Computed values

trigonal rubidium barium vanadium fluoride RbBaVF₆ [P3m1, trigonal] by r²SCAN+U => width of the fully spin-polarized energy window below the VBM 3.39 eV, opposite-spin CBM relative to the overall CBM 1.18 eV